First-principles data

With r²SCAN, we obtain for trigonal PaRhSbH (space group P3m1, trigonal) an electron DOS mass mde of 9.0 m_0, a CB effective density of states at 300 K of 6.8e+20 cm^-3, an energy separation to the next conduction band of 0.08 eV, an effective mass (holes) of 1.3 m_0, a valence band DOS mass of 3.3 m_0 and a valence band effective density of states Nv at 300 K of 1.5e+20 cm^-3.
With r²SCAN, we obtain for ScCo3C (space group Pm-3m) a magnetic moment of 0.64 μB per atom.
Calculations on orthorhombic Mg3RhSn (space group Cmcm, orthorhombic) with r²SCAN yield a main component Vzz of the EFG tensor at Rh of -2.10 ×10²¹ V/m², an EFG asymmetry parameter η at the Rh site of 0.57, a main component Vzz of the EFG tensor at Sn of -18.9 ×10²¹ V/m² and an EFG asymmetry parameter η at the Sn site of 0.33.
Calculations on rhombohedral BaPt2Cu (space group R3m, rhombohedral) with r²SCAN yield a Fermi-level DOS including spin-orbit effects of 0.62 per eV per atom.
With r²SCAN, we obtain for monoclinic Ca3PuHf2N6 (space group C2/m, monoclinic) an average electron effective mass of 0.34 m_0.
With r2SCAN+rVV10 shifted to the HSE06 gap, we obtain for RbAmPS4 (space group P21/m) a static index of refraction (electronic only) of 2.30, an electronic contribution to the dielectric constant of 5.30, a 589 nm refractive index of 2.62, a double refraction at long wavelengths of 0.157, a Δn(589 nm) of 0.428 and a photon energy at which the direct absorption coefficient reaches 1 μm⁻¹ of 1.65 eV.
Calculations on monoclinic Rb2Y2PaS6 (space group C2/m, monoclinic) with HSE yield a calculated Eg (direct) of 1.99 eV.
Calculations on triclinic SiAsS (space group P-1, triclinic) with r2SCAN+rVV10 yield a K/μ of 1.79, a speed of longitudinal sound waves of 3.62 km s⁻¹, a sound velocity vT (shear mode) of 2.05 km s⁻¹, a vm of 2.28 km s⁻¹, a Debye temperature θD of 238 K and a lower limit of lattice thermal conductivity of 0.53 W/m-K.
Calculations on tetragonal Nb2Ru5B2Sb (space group P4/mbm, tetragonal) with r²SCAN yield an imaginary part of the interband dielectric function at 0.5 eV of 7.3, an imaginary part of the interband dielectric function at 0.75 eV of 5.6, an imaginary part of the interband dielectric function at 1 eV of 20, an imaginary part of the interband dielectric function at 1.25 eV of 30, an imaginary part of the interband dielectric function at 1.5 eV of 27 and an imaginary part of the interband dielectric function at 2 eV of 28.
Calculations on trigonal Tb2O2S (space group P-3m1, trigonal) with r²SCAN yield an absolute value of the nuclear quadrupole coupling constant of sulfur of 2.59 MHz and a highest S NQR frequency of 1.30 MHz.
With r2SCAN shifted to the HSE06 gap, we obtain for monoclinic Sc2O2(SeO3) (space group P2_1/c, monoclinic) a photon energy at which the direct absorption coefficient reaches 1 μm⁻¹ of 5.99 eV, a calculated onset energy in excess of the band gap Eg of 0.16 eV, a photon energy at which the direct absorption coefficient reaches 10 μm⁻¹ of 6.18 eV, a direct-transition absorption coefficient α(589 nm) of 0.00 per μm and an ideal PCE at 0.5 μm absorber thickness (direct transitions only) of 0.0 %.
With r²SCAN, we obtain for monoclinic Hf2V2O8(SO4) (space group Cc, monoclinic) an energy above the ground-state hull of 0.0 meV atom⁻¹, an atomization energy per atom of 6.20 eV/atom, a ρ of 4.01 g/cc and a formation energy with SOC of -2.718 eV/atom.